Q: What does r²SCAN give for TaAuAl [P4/nmm]?
A: The avg. Bader vol. (Ta) is 18.0 Å³, the avg. Bader vol. (Au) is 23.9 Å³ and the avg. Bader vol. (Al) is 9.3 Å³.

Task: estimate the r²SCAN+rVV10 result for C12H6N4 [C2/c].
Answer: hole eff. mass (c direction) 0.94 m_e

Q: What does r²SCAN give for Fe2Ni8Si [C2/m]?
A: The number of electrons in occupied 3d states per Fe atom is 6.6, the normalized first moment of the occupied Fe 3d projected density of states about EF is -3.43 eV, the number of electrons in occupied 3d states per Ni atom is 8.8, the normalized first moment of the occupied Ni 3d projected density of states about EF is -2.33 eV, the number of electrons in occupied 3p states per Si atom is 3.2 and the normalized first moment of the occupied Si 3p projected density of states about EF is -5.05 eV.

Task: estimate the r²SCAN result for Ti5RhIr4 [P4/mmm].
Answer: interband contribution to ε2 at 3 eV 24 and interband contribution to ε2 at 5 eV 14